Crystal & Symmetry & Functional & Average volume per atom [Å³/atom] \\
\hline
VLiC2O6 & R-3 & PBE+U & 10 \\